Calculated properties

compound & symmetry & method & remark & formation energy per atom [eV/atom] & experimental value \\
\hline
GePb$_{2}$C$_{2}$Sn & I$\bar{4}$m2, No. 119 & LDA & doubtful: it includes the strain energy of another functional's geometry & 1.1 & - \\
intermetallic V$_{5}$Ru$_{4}$Ir & P4/mmm, No. 123 & LAK & doubtful: it includes the strain energy of another functional's geometry & -0.3 & - \\
lanthanum copper bismuth sulfide (LaCu$_{2}$BiS$_{4}$) & P2/m, No. 10 & r2SCAN & - & -0.8 & - \\
indium silver antimonide (In$_{2}$AgSb) & P4/mmm, No. 123 & r2SCAN & - & 0.1 & - \\
Sc$_{6}$SeTe$_{8}$ & P3m1, No. 156 & rev-vdW-DF2 & - & -1.2 & - \\
Sn$_{6}$Se$_{5}$Te & P$\bar{3}$m1, No. 164 & PBEsol & - & -0.4 & - \\
intermetallic Ni$_{3}$Ag & Pmm2, No. 25 & PBEsol & - & 0.2 & - \\
CsCl-type iron monosilicide & - & LDA & - & -0.7 & FeSi (FeSi type, P213): formation enthalpy = -19.2 kcal/mol \\